DFT results

When KCdSbCl6 (P312) is calculated with DFT (PBEsol), the cell volume per atom is 30.5 Å³/atom.
We ran r2SCAN meta-GGA on a neutral La vacancy (12-fold site) in La2Ni3Ga2 (P21/m) (28-atom cell) and found that its mean outward NN displacement Δr around the defect is -0.143 Å and its maximum displacement of a host atom from its unrelaxed position is 0.191 Å.
When ScAsTe (Pnma) is calculated with MACE-MPA-0 (machine-learned potential), the cell volume per atom is 22.7 Å³/atom.
We ran HSE12 on the Ba2Pt4InSn (10-10) surface (P-3m1) (8.0-Å-thick slab) (remark: doubtful) and found that its density of states N(E) averaged over approximately E_F ± 0.2 eV is 0.281 states/eV per atom.